| formula | symmetry | case | lab value | theory | remark | result |
|---|---|---|---|---|---|---|
| Ge2As2O7 | P-1, no. 2 | - | - | hybrid DFT (HSE06) | - | calculated bandgap 5.4 eV |
| TiHfPb2O6 | I4mm, no. 107 | - | - | hybrid DFT (HSE06) | - | calculated direct gap E_g^dir 3.87 eV; calculated band gap including spin-orbit coupling 3.13 eV |
| Y2BaSe4 | Pnma, no. 62 | - | - | hybrid DFT (HSE06) | - | calculated direct gap E_g^dir 2.21 eV |
| MoTeS | R3m, no. 160 | - | - | r²SCAN+rVV10 | - | density 6.65 g cm⁻³; energy relative to competing phases 56 meV/atom; atomization energy per atom 4.45 eV per atom |
| Ca4LaO10B3 | Cm, no. 8 | - | - | DFT (r2SCAN) | - | calculated bandgap 5.0 eV |
| Hf7CdBaO16 | R3, no. 146 | - | - | r²SCAN0 | - | calculated direct gap E_g^dir 5.98 eV; density 9.38 g cm⁻³; energy relative to competing phases 51 meV/atom |
| CoZn3 | I4/mmm | (213) surface | - | DFT (r2SCAN) | - | vacuum work function 4.4 eV |
| Ta5Ru3 | Cmmm | - | - | DFT (r2SCAN) | - | density 15.53 g cm⁻³; energy relative to competing phases 14 meV/atom; atomization energy per atom 7.69 eV per atom; Fermi-level density of states 0.50 per eV per atom |
| VMg2N3 | Cmc21, no. 36 | - | - | DFT (r2SCAN) | - | density 3.27 g cm⁻³; energy relative to competing phases -116 meV/atom; atomization energy per atom 4.90 eV per atom |
| 27R-SiC | R3m, no. 160 | - | - | a fit to the RPA's screening (on r²SCAN's bands) | - | screening wave vector 1.42 Å⁻¹ |
| La8Ge5S | I-4 | - | - | DFT (r2SCAN) | the magnetic order is undecided | magnetic moment per atom 0.1 μB/atom |
| InMg3N | Pm-3m, no. 221 | - | - | DFT (r2SCAN) | - | volume per atom 17 Å³ per atom |
| WV4Ti(100) slab | F-43m, no. 216 | - | - | the study of adsorption in HSE06+D4 (starting from r²SCAN's structures) | - | HSE06-D4 E_ad of H -1.42 eV |
| MnAm2N3 | Immm | (101) surface | - | DFT (r2SCAN) | - | vacuum work function 2.3 eV |
| Sn3AlLa3 | C2/m, no. 12 | - | - | r²SCAN+rVV10 | - | bulk modulus K 62 GPa |
| Zr2GaSi | Amm2 | - | - | DFT (r2SCAN) | - | volume per atom 18 Å³ per atom |
| Co3Ga2Ge2 | R-3m | neutral Ga vacancy, Ga-rich | - | r²SCAN+rVV10 | - | formation enthalpy 1.2 eV |
| Ru15InY16O48 | P-1, no. 2 | - | - | DFT (r2SCAN) | - | density 6.88 g cm⁻³; energy relative to competing phases 82 meV/atom; atomization energy per atom 6.19 eV per atom |
| Sn4Ni15Hf | P4/mmm, no. 123 | - | - | DFT (r2SCAN) | - | volume per atom 13 Å³ per atom |
| Ca23Ge4AsO32 | P1 | - | - | hybrid DFT (HSE06) | the magnetic order is undecided | site magnetic moment (max.) 0.14 μ_B; magnetisation μ_0M 0.01 T |
| Ir6Hf2H | Fm-3m, no. 225 | - | - | DFT (r2SCAN) | - | bulk modulus K 299 GPa |
| pyrochlore Ti2Er2O7(111) slab | - | - | - | DFT (r2SCAN) | - | surface energy σ 1.2 J m⁻² |
| layered Cs3Sb2I9 | - | - | band gap 2.04 eV (2D layered, approximate) | hybrid DFT (HSE06) | - | calculated bandgap 1.8 eV |
| melilite-type Be2Nd2GeO7 | - | - | - | hybrid DFT (HSE06) | 4f levels left out | calculated direct gap E_g^dir 6.18 eV; calculated band gap including spin-orbit coupling 6.16 eV |